DFT results

Calculations on c-[CH₂CH₂CH₂CH₂CH₂] adsorbed on NiAl(100) with Al termination with detailed balance with unit sticking on optB88-vdW//rev-vdW-DF2 (remark: the same calculation in rev-vdW-DF2 missed its lab check on binding energies) yield a log10 k_des (s⁻¹) at 200 °C of 10.8, a log10 k_des (s⁻¹) at 300 °C of 11.6 and a log10 k_des (s⁻¹) at 400 °C of 12.1.
Calculations on HfCp2Cl2 adsorbed on Hf/N-terminated HfN(100) with detailed balance with unit sticking on rev-vdW-DF2 (remark: this method missed its lab check on binding energies) yield a log10 k_des (s⁻¹) at 200 °C of -0.9, a log10 k_des (s⁻¹) at 300 °C of 2.2 and a log10 k_des (s⁻¹) at 400 °C of 4.4.